Crystal; Symmetry; System; Functional; Remark; Result
gaseous SiBr2I⁻; -; singlet, anion of: dibromoiodosilyl radical; ωB97X-D3(BJ); -; "Si–Br distance (center to ligand) 2.350 Å; d(Si–I) 2.579 Å; θ(Br–Si–Br) 97 °; Br-Si-I bond angle 97 °"
InGaZnO4; P2/m; Zn on Ga's site, Ga and Zn ordered in rows, charge 0, spin 1/2, about Cs symmetry, nucleus: Zn with 5 O at 1.96 to 2.17 Å, 2.07 Å from the atom with the most spin, mean of 2 alike; DD-PBE0 on HSE06 geometries; the isotropic part lacks core polarization; "isotropic part of the zinc-67 hyperfine coupling -11.2 MHz; ⁶⁷Zn dipolar hyperfine coupling T (A∥ = a_iso + 2T) -0.58 MHz"
cubic Mo3Si; Pm-3n; Mo_i center; DFT (PBEsol); "the same calculation in r2SCAN missed its lab check on diffusion in compounds; its lowest form is Mo on Si's site plus Si interstitial"; "diffusion energy barrier 0.74 eV; activation enthalpy of diffusion, ΔHf + ΔHm, at stoichiometry and 300 °C 8.29 eV; diffusion barrier with the lowest metastable state along the pathway as the energy zero 0.54 eV"
Sc–Cs pair (neutral atoms, isolated); -; lowest-energy spin-unrestricted solution found; scalar-relativistic r2SCAN; -; "mean-square total spin ⟨S²⟩ at a distance of 2 Å 2.03; mean-square total spin ⟨S²⟩ at a distance of 2.2 Å 2.02; mean-square total spin ⟨S²⟩ at a distance of 2.4 Å 2.03; mean-square total spin ⟨S²⟩ at a distance of 2.6 Å 2.07; mean-square total spin ⟨S²⟩ at a distance of 2.8 Å 2.11; mean-square total spin ⟨S²⟩ at a distance of 3 Å 2.15"
gaseous c-C4H3F5; -; name: 1,1,2,2,3-pentafluorocyclobutane; ωB97M-V//ωB97X-D3(BJ); "not checked against measurements; the ion is at best metastable"; "adiabatic EA with a considerably stretched optimized anion -0.40 eV; anion vertical detachment energy (anion greatly stretched) 2.81 eV"
bond scission of adsorbed HCOOH that gives CHOH* and O* on rhodium (211); -; -; harmonic transition-state theory on r2SCAN+rVV10//rev-vdW-DF2; "the same calculation in rev-vdW-DF2 missed its lab check on barriers; the slab's lower magnetic state isn't used"; "log10 of the rate constant of the forward reaction in s⁻¹ at 200 °C 2.1; log10 of the rate constant of the forward reaction in s⁻¹ at 300 °C 3.8; log10 of the rate constant of the forward reaction in s⁻¹ at 400 °C 4.9; log10 of the reverse reaction rate per site in s⁻¹ at unit coverages and 300 °C 2.8; base-10 logarithm of the reactive sticking coefficient at 300 °C -2.3"
theta-CuAl2; I4/mcm; Co on Cu's site; DFT (PBEsol); not checked against measurements; "V_rel -3.7 Å³; dE_f/dε for biaxial strain in the (001) plane, tension positive 19 meV/%; dE_f/dε (uniaxial stress ∥ [100], tensile ε > 0) 6 meV/%"
H-terminated Si(100)-(2×1) (one H per dimer atom); -; ordered monolayer of the alkyne C10H18 (Si-H* + R-C≡CH → Si-CH=CHR*, R = octyl), molecules packed at 3.38 per nm², 2 to a cell; rev-vdW-DF2; -; "number of tail bonds in the gauche conformation 0 per cell; mean number of adsorbate–substrate bonds 1 per molecule; average C(molecule)–Si(surface) bond distance 1.87 Å"
gas-phase reaction BaCp2 → BaCp + Cp; -; -; a collision-limit estimate on PBE0-D3(BJ); not checked against measurements; "log10 of an upper bound on the high-pressure rate constant in s⁻¹ at 200 °C -22.0; log10 of an upper bound on the high-pressure rate constant in s⁻¹ at 300 °C -15.0; log10 of an upper bound on the high-pressure rate constant in s⁻¹ at 400 °C -10.0"
diamond-cubic Ge; -; Ir_Ge center, spin-polarized, total moment 0 μB at charge state +1 and 1 μB at charge state 0; DD-r2SCAN; "from an extrapolated curve; such barriers missed their lab check, and real ones can be far lower"; classical hole trapping barrier from configuration-coordinate potential energy curves, defect charge 0 before capture 0.13 eV
polar orthorhombic (Pca21) ZrO2 with Ce on 6.25% of the cation sites; -; (111) film at +1% biaxial strain, one quasi-random Zr30Ce2O64 cell; DFT (r2SCAN); not checked against measurements; "a 5.327 Å; cell length b 5.122 Å; c 5.143 Å"
reaction Ru(PhEt)(chd)* → Ru(chd)* + PhEt* on Ru(0001) precovered with 5.0 O per nm²; -; 1.59 nm² cell, PhEt: ethylbenzene, chd: 1,3-cyclohexadiene; RPBE//rev-vdW-DF2; "any barrier to entering the layer is left out; DFT didn't follow the whole path; the saddle is mainly another motion than the bond's breaking"; apparent activation energy relative to the gas-phase reactant 2.03 eV
adsorbed Si(NCO)4 on bare Cu(111); -; not dissociated, surface concentration 1.14E14 cm-2; r2SCAN+rVV10; -; "deformation energy of the surface 0.00 eV; adsorbate strain energy (distortion/interaction analysis) 0.01 eV; ΔE_int of the deformed adsorbate and slab -0.77 eV; nonlocal correlation contribution to the adsorption energy (dispersion) -0.56 eV"
gas-phase reaction MoO2Br2 + SiF(OSiH3)3 → MoO2BrF + SiBr(OSiH3)3; -; "second reactant: a molecular model of a fluoride; surface modeled: silica"; ωB97M-V//ωB97X-D3(BJ); not checked against measurements; "H(products) − H(reactants) at 298 K 61.0 kJ mol⁻¹; Gibbs free energy of reaction at 100 °C and 1 bar 55.4 kJ mol⁻¹; Gibbs free energy of reaction at 200 °C and 1 bar 54.1 kJ mol⁻¹; Gibbs free energy of reaction at 300 °C and 1 bar 52.7 kJ mol⁻¹; Gibbs free energy of reaction at 400 °C and 1 bar 51.4 kJ mol⁻¹"
surface reaction CCHCHCHCCHO(ads) + O(ads) → CCCHCHCCHO(ads) + OH(ads) on Mo(111); -; -; RPBE//rev-vdW-DF2; not checked against measurements; reaction energy for separately adsorbed reactants and products -0.17 eV
aqueous cleavage of the Si-O bond of Si(OH)2-O in the ring Si(OH)2O(SiH2O)4 (a cluster model of SiO2) by acid hydrolysis with H3O⁺; -; explicit solvation by 3 further H2O, 1 mol dm⁻³ etchant, by an associative mechanism; ωB97M-V/C-PCM//B3LYP-D4; "this method missed its lab check; the change with temperature is unreliable; probably too high, as the hydronium must stay beside the bond"; "log10(k_Eyring/s⁻¹) per bond at 80 °C with 1 mol/L etchant -2.9; log10(k_Eyring/s⁻¹) per bond at 160 °C with 1 mol/L etchant -2.0"